Simulation summary

HISS run on CaPbF6 (Fm-3m), at 2 GPa (remark: doubtful: the k-points may have missed a band edge, or a crossing of bands) finished: computed band gap = 7.3 eV
DFT-PBEsol run on La2Ru3Pt (R-3m) (remark: without LO-TO splitting) finished: top optical phonon = 235 cm⁻¹